DFT results

PBEsol gives Co1 Cu1 Ni1 Zr1 (Pmmm, No. 47) (in the TiCoNiCu lattice) a magnetization M of 0.00 Bohr magnetons per atom.
HSE06 predicts that Nb3Co2Al3 (P-62m) has a magnetization M of 0.30 Bohr magnetons per atom.
PBEsol predicts that RhNi2Pt2 (C2/m) has a magnetization M of 0.40 Bohr magnetons per atom.
r2SCAN predicts that AuCu3-type GdSn3 (remark: not the ground state) has a magnetization M of 1.74 Bohr magnetons per atom.